First-principles data

Q: What does r2SCAN+rVV10 give for wurtzite-structure AlN with 50% of its cation sites occupied by Sc (+1% biaxially strained (0001) film, disorder represented by a single Al<sub>24</sub>Sc<sub>24</sub>N<sub>48</sub> SQS, concerted polarization flip through the flat-layered hexagonal structure)?
A: The half of the polarisation reversal 2P_s along the c-axis is 66.8 μC/cm2, the mean anion displacement relative to the cations is 0.620 angstrom and the average dynamical charge per anion along the switching path is -3.20 e.

Task: estimate the PBE0-D3(BJ)/SMD//B3LYP-D4 result for the aqueous cleavage of the Si-N bond of Si(OH)2-NH in the ring Si(OH)2NH(SiH2NH)3 (a cluster model of silicon nitride) by water (helped by H3PO4) (3 further explicit waters, etchant at 1 mol/L, associative path) (remark: this method missed its lab check).
Answer: Gibbs free energy of association of the separated reactants into the reactant complex at 25 °C 15.2 kJ mol⁻¹, relative Gibbs energy of TS1 (Si-O formation, 25 °C, separated reactants taken as zero) 48.8 kJ mol⁻¹, free energy of intermediate 1 (adduct) at 25 °C with respect to the separated reactants 34.6 kJ mol⁻¹, relative Gibbs energy of TS2 (hydrogen transfer, 25 °C, separated reactants as zero) 48.9 kJ mol⁻¹, G(INT2, adduct) − G(separated reactants) at 25 °C 34.0 kJ mol⁻¹ and ΔG(TS3, Si–N cleavage) vs. separated reactants at 25 °C 41.5 kJ mol⁻¹

Q: What does HSE06 + one-dimensional multiphonon theory give for a Br-for-O substitution (BrO) in sapphire (aluminum(III) oxide) (N↑ − N↓ equivalent to 1 μB at q = 0 and 0 μB at q = -1) (remark: one charge is never the lowest (negative U); from an extrapolated curve; near or past the s-wave limit, so it only shows fast capture; such values missed their lab check badly, and real capture can be far faster)?
A: The σ<sub>n</sub>(T = 300 K) for direct multiphonon capture of an electron at a defect of charge 0 is 1.5e-14 cm², the σ<sub>n</sub>(T = 150 K) for direct multiphonon capture of an electron at a defect of charge 0 is 1.5e-14 cm², the σ<sub>n</sub>(T = 450 K) for direct multiphonon capture of an electron at a defect of charge 0 is 1.8e-14 cm², the C<sub>n</sub> (300 K, direct multiphonon capture, defect charge q = 0 before capture) is 2.9e-07 cm³/s and the activation energy of the electron capture cross-section near 300 K, charge state 0 is 0.01 eV.

Q: What does binary-encounter-Bethe (BEB) theory on Hartree-Fock orbitals with an ωB97M-V threshold give for gaseous RhO2 (name: rhodium dioxide) (remark: not checked against measurements; its ionization threshold is unsure; Hartree-Fock's electronic state may differ from DFT's)?
A: The Maxwellian electron-impact ionization rate coefficient at T<sub>e</sub> = 2 eV is 8.4e-17 m³/s, the Maxwellian electron-impact ionization rate coefficient at T<sub>e</sub> = 3 eV is 8.2e-16 m³/s, the Maxwellian electron-impact ionization rate coefficient at T<sub>e</sub> = 5 eV is 6.4e-15 m³/s and the Maxwellian electron-impact ionization rate coefficient at T<sub>e</sub> = 10 eV is 3.8e-14 m³/s.

Q: What does r2SCAN+rVV10 give for SiH3(NMe2) adsorbed on Si0.5Ge0.5(100), with OH on each dimer's Si and H on its Ge, on alternate sides of the row (not dissociated, surface concentration 0.82E14 cm-2) (remark: one random arrangement of the alloy)?
A: The E<sub>def</sub>(surface) is 0.13 eV, the adsorbate distortion energy is 0.10 eV, the interaction energy of the deformed adsorbate and surface is -0.92 eV and the nonlocal vdW term of the adsorption energy is -0.29 eV.

Task: estimate the harmonic transition-state theory on rev-vdW-DF2 result for *CHCHCHCHCHO + *O → *CHCCHCHCHO + *OH on Mo(110) (remark: this method missed its lab check on barriers).
Answer: log10(k<sub>f</sub>/s⁻¹) at 200 °C, per site at unit coverages -2.3, log10(k<sub>f</sub>/s⁻¹) at 300 °C, per site at unit coverages 0.5, log10(k<sub>f</sub>/s⁻¹) at 400 °C, per site at unit coverages 2.5 and base-10 logarithm of the per-site reverse rate constant in s⁻¹ at 300 °C and unit coverages 3.8

Task: estimate the r2SCAN+rVV10 result for the ligand transfer F* + SiBr4 → Br* + SiFBr3, which hands Br to a top Hf atom (originally bonded to 5 F and 1 O) on amorphous-phase HfO<sub>2</sub>, θ(F) = 6.7 nm⁻² (1.19 nm² slab cell) (remark: one patch of a glass that a learned potential made; the surface is metastable, as it has a lower form).
Answer: Bader charge of the reacting Hf atom in the activated complex 2.77 e, Bader charge of the reacting F atom in the activated complex -0.87 e, Bader charge of the reacting Si atom in the activated complex 2.74 e and Bader charge of the reacting Br atom in the activated complex -0.59 e

Q: What does PBE0-D3(BJ)//ωB97X-D3(BJ) give for bond scission in a free In(NH<sub>2</sub>)<sub>2</sub> molecule to form In(NH<sub>2</sub>) and NH<sub>2</sub> (remark: not checked against measurements)?
A: The BDE at 0 K is 1.21 eV.

Task: estimate the DFT-LDA result for tetragonal (P42/nmc) Hf0.5Zr0.5O2 with Ti on 37.5% of the cation sites (stress-free, one quasi-random Ti12Hf10Zr10O64 cell) (remark: the same calculation in r2SCAN+rVV10 missed its lab check; the tetragonal cell is distorted, and is tetragonal only on average).
Answer: average clamped static dielectric constant 44.7, lowest principal low-frequency permittivity at constant strain, electronic plus ionic 22.5, intermediate principal static κ at fixed strain 47.9 and largest principal static relative permittivity ε^S 63.8

Task: estimate the r2SCAN-D4//rev-vdW-DF2 result for solid C3H9Cl3N2Si (SMILES CN(C)N(C)[Si](Cl)(Cl)Cl) (molecular crystal, space group P21/c, Z = 4 in the primitive cell) (remark: the same calculation in rev-vdW-DF2 missed its lab check on differences between like compounds).
Answer: static sublimation energy without vibrational contributions 73.0 kJ mol⁻¹, heat of sublimation at 298 K 68.0 kJ mol⁻¹ and D4 London dispersion contribution to the sublimation energy (no vibrations) 43.0 kJ mol⁻¹

Task: estimate the r2SCAN-D4/SMD//B3LYP-D4 result for the reaction SiHF<sub>2</sub>-SiH<sub>3</sub> + OH⁻ (Si-Si cleavage, aqueous, Si cluster model) (3 additional explicit H₂O, etchant at 1 mol L⁻¹, associative reaction path) (remark: this method missed its lab check).
Answer: Gibbs energy of activation at 25 °C taken as the largest increase from the reactants or any preceding minimum 42.5 kJ mol⁻¹ and log10 of the per-bond transition state theory rate in s⁻¹ at 25 °C in 1 M etchant 5.3

Q: What does scalar-relativistic r2SCAN give for a neutral Be atom interacting with a neutral Pb atom in vacuum (lowest electronic state found, interaction energy divided by the bare nuclear Coulomb repulsion) (remark: not checked against measurements)?
A: The Coulomb screening function at an internuclear distance of 0.45 Å is 0.0722, the Coulomb screening function at an internuclear distance of 0.5 Å is 0.0599, the Coulomb screening function at an internuclear distance of 0.6 Å is 0.0426 and the Coulomb screening function at an internuclear distance of 0.7 Å is 0.0301.

Task: estimate the RPBE on r2SCAN geometries result for Co in an interstitial position (Co<sub>i</sub>) in TiTaN<sub>2</sub> (No. 141) (chemically ordered alloy) (remark: not checked against measurements).
Answer: solution energy of Co relative to bulk Co 5.35 eV

Q: What does r2SCAN on HSE06 geometries give for a Fe-for-Sn substitution (FeSn) in rutile tin(IV) oxide (No. 136) (charge 0, spin 2, about D2h symmetry, nucleus: Sn with 6 O at 2.04 to 2.08 Å, 3.7 Å from the atom with the most spin, mean of 4 alike) (remark: the isotropic part lacks core polarization)?
A: The a<sub>iso</sub>(¹¹⁹Sn) is -18.3 MHz and the anisotropic ¹¹⁹Sn hyperfine coupling constant b (A∥ = a + 2b) is -1.46 MHz.

Task: estimate the DD-RSH-CAM result for I on Ge's site in diamond-cubic Ge (Fd-3m) (remark: a charge may not be stable; this method missed its lab check).
Answer: maximum stable charge state, q<sub>max</sub> 2 e

Task: estimate the transition-state theory on ωB97M-V//r2SCAN+rVV10 result for the reaction O-H* + MoO2Cl2 → O-MoO2Cl* + HCl at a full inhibitor layer of acetic acid (bound by AcOH + OH* → C2H3O2* + H2O; 3.4 per nm²) on model native oxide of W: a-WO<sub>3</sub>, 4.1 OH nm⁻² (in-plane cell area 1.46 nm², pressure of the gas 10 Pa) (remark: not checked against measurements; an unconfirmed saddle; one patch of a glass that a learned potential made; with estimated vibrations).
Answer: Arrhenius activation energy referenced to the adsorbed state at 400 °C 1.40 eV, log k (base 10, k in s⁻¹) for the surface reaction from the adsorbed state at 400 °C 2.8, lg(k<sub>rev</sub>/s⁻¹), T = 400 °C 7.7 and base-10 logarithm of the reactive sticking coefficient, 400 °C -8.7

Q: What does CCSD(T)//ωB97X-D3(BJ) give for the gas-phase dissociative electron attachment e⁻ + AlMe2(SiH3) → AlMe(SiH3)⁻ + CH3 (remark: not checked against measurements)?
A: The thermochemical threshold E<sub>th</sub>(0 K) is 2.03 eV.

Q: What does HSE06 on r2SCAN geometries give for an In atom (bonded to 5 O; to 6 O without the defect; 3.65 Å from the defect) at interstitial H (charge +1; as a hydroxyl; nearest metals Zn at 2.2 Å, Zn at 2.6 Å, In at 2.6 Å, In at 2.7 Å and In at 2.8 Å) in amorphous In-Ga-Zn-O (In:Ga:Zn = 4:2:3) (remark: such values missed their lab check, which had only other elements; a learned potential made the glass; the sign means little, as η is near 1)?
A: The ¹¹⁵In quadrupole coupling C_Q (eQV_zz/h) is -250 MHz.

Q: What does LAK on r2SCAN geometries give for an In atom (bonded to 5 O at 2.01 to 2.27 Å) in underdense amorphous InGaZnO<sub>4</sub> of density 4.75 g/cm³ (quenched, defect-free, sample ID 4) (remark: such values missed their lab check, which had only other elements; a learned potential made the glass)?
A: The ¹¹⁵In quadrupole coupling C_Q (eQV_zz/h) is -190 MHz.

Q: What does PBEsol on HSE06 geometries give for interstitial N in 3C-SiC (F-43m) (3C polytype, charge +2, spin 1/2, about C2v symmetry, nucleus: N with 1 C at 1.26 Å and 2 Si at 1.85 Å, part of the defect and with the most spin)?
A: The isotropic part of the nitrogen-14 hyperfine tensor is 11.2 MHz, the ¹⁴N anisotropic hyperfine constant b (A∥ = a + 2b) is 22.9 MHz, the ¹⁴N nuclear quadrupole coupling constant is 2.09 MHz and the spin-up minus spin-down electron count in the atom's Voronoi cell is 0.413 electrons.

Q: What does HISS give for P on Ga's site in zinc-blende GaAs (F-43m) (net spin 1 μB at charge +1 and 0 μB at charge 0, in a metastable form at charge 0) (remark: the same atoms are lower as another defect; from an extrapolated curve; such barriers missed their lab check, and real ones can be far lower)?
A: The classical electron capture barrier at charge +1 from the configuration coordinate diagram is 0.22 eV.

Task: estimate the r2SCAN + Boltzmann transport result for hcp Ru(10-10) with one adsorbed C atom per cell (cut with its top layer 0.78 Å above the next, 92 Å² surface cell) (remark: this method missed its lab check).
Answer: degree of diffuse electron scattering, 1 - p (0 when purely specular) 0.701, current-direction-averaged slope of film resistivity versus inverse thickness per surface, thick-film limit 4.74 μΩ cm nm, thickness-normalized surface resistivity contribution, Δρ·t per surface, thick film, [1-210] current direction 5.88 μΩ cm nm, thickness-normalized surface resistivity contribution, Δρ·t per surface, thick film, [0001] current direction 3.59 μΩ cm nm, diffuse scattering cross-section per defect, σ<sub>diff</sub> 22.8 Å² and Δ(ρt) relative to the clean surface, per defect per nm² 1.54 μΩ cm nm

Q: What does PBEsol + Boltzmann transport with a constant mean free path give for Sc<sub>5</sub>Si<sub>3</sub> (No. 193) (at the r2SCAN equilibrium geometry) (remark: not checked against measurements)?
A: The three-axis-averaged transverse orbital Δρ/ρ(0) at Bℓ = 100 T nm (ℓ the mean free path) is 2.9 %, the three-axis-averaged transverse orbital Δρ/ρ(0) at Bℓ = 1000 T nm (ℓ the mean free path) is 54 %, the orbital Δρ/ρ (B ∥ I, three-axis average, Bℓ = 100 T nm) is 1.2 % and the orbital Δρ/ρ (B ∥ I, three-axis average, Bℓ = 1000 T nm) is 17 %.

Task: estimate the r2SCAN+rVV10 result for a single Ru adatom on clean GaN(10-10).
Answer: d<sub>min</sub>(adatom–N) at the lowest-energy adsorption site 2.16 angstrom, Δz from the clean surface's topmost atom, at the most stable binding site 1.44 angstrom, Bader partial charge at the energetically preferred site 0.31 e and adatom local spin magnetic moment, magnitude, by Hirshfeld analysis at the energetically most favourable site 2.13 Bohr magnetons